First-principles data

Q: What does evGW@r2SCAN give for monoclinic Cd3SbBr2Cl in Pm?
A: The calculated Eg is 1.62 eV.

Q: What does LDA give for Ge7Si9 in R3m?
A: The calculated Eg is 0.42 eV.